Simulation summary

Crystal & Symmetry & Theory & Remark & Result \\
\hline
TlPF6 & R-3 & LDA & doubtful & hole mass (harmonic mean over directions) 2.724 m_e \\
ZnCd$_{4}$MgSe$_{6}$ & P3m1, #156 & PBEsol & - & hole mass (harmonic mean over directions) 0.230 m_e; shear modulus (Hill average) 15.91 GPa; Young's modulus (Hill average) 43.33 GPa; elastic constant C11 73.29 GPa; elastic constant C12 43.08 GPa \\
In$_{2}$SeBr$_{4}$ & I4/mmm, #139 & LDA & - & hole mass (harmonic mean over directions) 0.207 m_e; shear modulus (Hill average) 9.18 GPa; Young's modulus (Hill average) 23.92 GPa; elastic constant C11 36.54 GPa; elastic constant C12 13.18 GPa \\
LaKSe$_{2}$ & P6$_{3}$/mmc, #194 & PBEsol & - & hole mass (harmonic mean over directions) 1.124 m_e; shear modulus (Hill average) 19.57 GPa; Young's modulus (Hill average) 49.29 GPa; elastic constant C11 67.35 GPa; elastic constant C12 23.46 GPa \\